Calculated properties

According to DFT-r2SCAN, Cu [Fm-3m] (in tension along [221], other stresses relaxed) has a shortest Cu-Cu distance (among the unstrained crystal's neighbours, at the highest stress) of 2.49 Å and a longest Cu-Cu distance (among the unstrained crystal's neighbours, at the highest stress) of 2.70 Å.

According to ωB97M-V/SMD//B3LYP-D4 with no outer waters, the aqueous conversion of [FeF3(OH)(H2O)2]⁻ (distorted octahedral, sextet) to [FeF3(OH)]⁻ (tetrahedral, sextet) (H₂O(l) used to balance the equation) (remark: not checked against measurements) has a standard Gibbs energy change at 25 °C of -17.3 kJ/mol.

According to r²SCAN+rVV10, adsorbed N₂H₄ on clean TiN(100) (adsorbed as the whole molecule, 0.86 per square nanometre) (remark: the program warned about an electronic state) has a net Bader charge on the adsorbate of 0.01 e and a work function change on adsorption of -0.84 eV.

According to transition-state theory on rev-vdW-DF2//r²SCAN+rVV10, the reaction O-H* + MoCl5 → O-MoCl4* + HCl at a full inhibitor layer of butanethiol (bound by BuSH + OH* → C4H9S* + H2O; 3.3 per nm²) on amorphous HfO2 with 6.7 OH per nm² (1.19 nm² cell, gas at 10 Pa) (remark: not checked against measurements; from a constrained structure, not a true saddle; one patch of a glass that a learned potential made; the products lie above the transition state; with estimated vibrations) has a log10 of the net rate per site in s⁻¹, ignoring competing reactions (250 °C) of -4.0, a log10 of the net rate per site in s⁻¹, ignoring competing reactions (400 °C) of -3.6 and a log10 of the net rate per site in s⁻¹, ignoring competing reactions (550 °C) of -3.3.

At the transition-state theory on optB88-vdW//r²SCAN+rVV10 level, the reaction C3H9Si* + H2 → C3H10Si + H* at a full inhibitor layer of hexamethyldisilazane (bound by SiMe3(NHSiMe3) + H* → SiC3H9* + SiC3H11N; 0.7 per nm²) on methylated amorphous SiO2 (a model of SiOCH), with 2.8 Si-CH3 and 1.4 OH per nm² (1.45 nm² cell, gas at 10 Pa) (remark: r2SCAN+rVV10 missed its lab check on layers' densities and losses; one patch of a glass that a learned potential made; the slab may have a lower form) shows a Arrhenius activation energy of the reaction from the adsorbed state (250 °C) of 2.62 eV, a log10 of the rate constant of the reaction from the adsorbed state in s⁻¹ (250 °C) of -14.7, a log10 of the reverse rate constant in s⁻¹ (250 °C) of -3.1, a Arrhenius activation energy of desorption of the gaseous product (250 °C) of 0.52 eV, a log10 of the rate constant of desorption of the gaseous product in s⁻¹ (250 °C) of 10.7 and a log10 of the reaction probability per collision (250 °C) of -27.3.

According to r²SCAN+rVV10 with HSE06 band edges, aluminum in an interstitial position (Alᵢ) in rhombohedral Bi₂Te₃ [R3̄m] (dopant-favourable growth limit, μ_Al − μ_Al(elemental) = -0.74 eV) (remark: a lower state may be missing; not checked against measurements) has a formation energy with Fermi level at valence band top (charge +3) of -0.55 eV, a formation energy with Fermi level at valence band top (charge +1) of 0.57 eV and a formation energy with Fermi level in mid gap of 0.72 eV.

At the DFT (LDA) level, monoclinic (P21/c) ZrO₂ where Y occupies 6.25% of the cation sites and F occupies 3.12% of the anion sites (zero pressure, one Zr₃₀Y₂O₆₂F₂ SQS) (remark: not checked against measurements) shows an energy relative to the polar Pca21 phase of -31.4 meV per formula unit.

At the r²SCAN + harmonic transition-state theory level, diffusion of interstitial hydrogen in Hf [P6₃/mmc] (near-isotropic diffusion, taken in the slowest direction, tunnelling not included) (remark: this method missed its lab check on activation energies) shows a log10 of the diffusivity in m²/s (100 °C) of -12.8, a log10 of the diffusivity in m²/s (400 °C) of -9.9, a log10 of the diffusivity in m²/s (800 °C) of -8.5, an activation energy of diffusion (Arrhenius slope at 400 °C) of 0.48 eV and a log10 of the diffusion prefactor D0 in m²/s (400 °C) of -6.3.